Simulation summary

AgCuGeHgTe4 in I-4, (0 0 1) slab, HgGe termination above 2 Te / r2SCAN+rVV10 / E_vac − E_F 4.78 eV
anti-Ruddlesden-Popper OP2Sr4 in I4/mmm, (1 0 1) slab, half a plane of SrO termination above Sr, from the bulk band edges / r2SCAN+rVV10 / conduction band minimum below the vacuum level 1.02 eV
Ni2RhSc3Sn3 in P-62m, (10-10) slab, half a plane of ScRhSn termination above Sn / r²SCAN / E_vac − E_F 4.18 eV
InScZr in P63/mmc, (0001) slab, half a plane of Zr termination above ScIn / r²SCAN / E_vac − E_F 3.23 eV